At the PBE+U level, CoCrF5 (No. 63) shows an a-axis length of 3.777 angstrom, a b of 10.09 angstrom and a lattice parameter c of 9.740 angstrom.